Computed values

Lu2Zn3P4 [P6_3/mmc, no. 194], temperature: 300 / Boltzmann equation in PET-MAD, on a structure that the potential relaxed and DFT didn't / mean lattice thermal conductivity at 300 K by the Boltzmann equation in a learned potential 7.28 W/(m K) / lattice thermal conductivity in its best direction at 300 K by the Boltzmann equation in a learned potential 9.41 W/(m K) / lattice thermal conductivity in its worst direction at 300 K by the Boltzmann equation in a learned potential 3.04 W/(m K) / ratio of the best direction's lattice thermal conductivity to the worst's at 300 K by the Boltzmann equation in a learned potential 3.10 / mean lattice thermal conductivity with one isotope of each element at 300 K by the Boltzmann equation in a learned potential 7.59 W/(m K) / mean width of the phonons, as a share of their frequency, at 300 K by the Boltzmann equation in a learned potential 1.6 %